First-principles data

## rhombohedral TiMoC2 [R3m, rhombohedral]
PBEsol results
formation energy: -0.58 eV/atom

## hexagonal MoSiB4 [P6/mmm, hexagonal]
PBEsol+DMFT results
largest lasting moment of a d shell in the paramagnet: 0.152 μB
largest instantaneous moment of a d shell: 1.734 μB
mass enhancement of the quasiparticles: 1.078